DFT results

| Formula | Symmetry | System | Theory | Result |
|---|---|---|---|---|
| L12 Ni3Pt | - | under biaxial strain of +2.25% in the (001) plane, other dimensions fixed | PBE | density of states N(E) averaged over approximately E_F ± 0.2 eV 1.685 states/eV per atom; Fermi-surface average of v_F 2.439 10⁵ m/s; spin polarization near the Fermi level -71.44 %; highest spin magnetic moment among all atomic sites 0.749 μ_B; strain energy E_s 15.81 meV atom⁻¹; half-trace of the in-plane stress tensor (compression negative) 8.908 GPa |
| trigonal In4Te2SeS | P3m1, no. 156 | ordered, space group P3m1, 0% unlike pairs | LDA | energy per atom referenced to the P3m1-ordered phase with 25% unlike pairs -1.271 meV atom⁻¹ |
| Ga2NAs | P3m1 | +1% uniaxial strain along [11-20] | MACE-MPA-0 (machine-learned potential) | cell volume per atom 17.4 A^3/atom |
| monoclinic ordered Mo0.375W0.625N | C2/m, no. 12 | [001] axis strained uniaxially by -1.2% | PBE | lattice constant a 9.927 angstrom; unit-cell edge length b 5.729 angstrom; unit-cell edge length c 5.698 angstrom; volumetric mass density 13.52 g/cm^3; average distance from each atom to its closest neighbor 2.176 angstrom; shortest N–neighbor distance in the first coordination shell 2.169 angstrom |